* NaBiS2 in R-3m: DFT (PBEsol) lowest optical phonon at the zone centre (negative if imaginary) 92.14 cm⁻¹
* LaPtAl3 in I4mm: BLYP volume 21.8 Å³ per atom
* SrCa2Mg6N6 in P-31m: DFT (LDA) (remark: doubtful: it includes the strain energy of another functional's geometry) energy of mixing from SrMg2N2 and CaMg2N2 in the P-3m1 structure 9.378 meV/atom
* AgCuNiSnTe4 in I-4: MACE-MPA-0 (machine-learned potential) (remark: without LO-TO splitting) top optical phonon 211 cm⁻¹
* Ca2Rh2Mg in Immm: r2SCAN+SOC volume 21.3 Å³ per atom
* AgCuHgSnTe4 in I-4, P = 6 GPa: DFT (r2SCAN) lattice constant a 6.199 Å, lattice constant c 12.04 Å, density 7.188 g/cm³, mean distance to the nearest neighbour 2.571 Å, shortest distance from Ag to its first shell of neighbours 2.679 Å, longest distance from Ag to its first shell of neighbours 2.679 Å
* Zr2ReRh in P4/mmm, with the lattice vectors of Zr2FeRh: DFT (PBEsol) lowest optical phonon at the zone centre (negative if imaginary) 133.8 cm⁻¹
* VGa in Cmcm: DFT (r2SCAN) energy of formation -0.18 eV per atom